First-principles data

r2SCAN gives a regular Si-Si bond with added O near the interface of SiO2 on Si(001) (model 2) (1.9 Å into the Si from interface 1) (remark: one site in one model; not checked against measurements) an energy of passivation with O₂ molecules as the source or sink of atoms (E_F midway between the Si VBM and CBM, negative if exothermic) of -4.71 eV and a reaction energy for defect + H₂O → passivated defect + H₂ (negative if exothermic), Fermi level at midgap of Si of -2.22 eV.

HISS gives an N vacancy with added O near the interface of pseudomorphic Al0.25Ga0.75N on GaN(0001) (1.0 Å into the Al0.25Ga0.75N from interface 1, the Ga face, (0001), of GaN against Al0.25Ga0.75N) (remark: one site in one model; not checked against measurements) a passivation reaction energy relative to O₂ molecules, with the Fermi level at GaN midgap (negative if exothermic) of -5.61 eV and a passivation reaction energy (negative if exothermic) from H2O, releasing H2 (Fermi level at mid-gap of GaN) of -2.85 eV.

r2SCAN predicts that a near-interface V_N–O defect in the Al₂SiO₅/GaN(0001) stack (depth 1.5 Å in the GaN, Ga-polar (0001) face against Al₂SiO₅, interface 1) (remark: one site in one model; the defect moves or rebonds away from this site; includes a wider rearrangement of the stack; not checked against measurements) has a passivation reaction energy relative to O₂ molecules, with the Fermi level at GaN midgap (negative if exothermic) of -3.53 eV and a passivation reaction energy (negative if exothermic) from H2O, releasing H2 (Fermi level at mid-gap of GaN) of -1.04 eV.